First-principles data

1. C1 Ge2 K2 S1 [P3m1], (11-20)-oriented surface, d$_{slab}$ = 7.0 Å: PBEsol+D3(BJ) (remark: doubtful: it includes the strain energy of another functional's geometry) surface energy γ 0.18 J m-2
2. rutile VO$_{2}$, (100)-oriented surface, d$_{slab}$ = 6.8 Å: PET-OMAD-S (machine-learned potential) surface energy γ 0.75 J m-2
3. C2 Ge3 Si3 Sn2 [R3m], (11-20)-oriented surface, d$_{slab}$ = 7.5 Å: DFT (LDA) (remark: doubtful: it includes the strain energy of another functional's geometry) surface energy γ 0.73 J m-2
4. N2 Si1 Sr1 [P2$_{1}$/c], (010)-oriented surface, d$_{slab}$ = 10.9 Å: SCAN (remark: doubtful: it includes the strain energy of another functional's geometry) surface energy γ 1.68 J m-2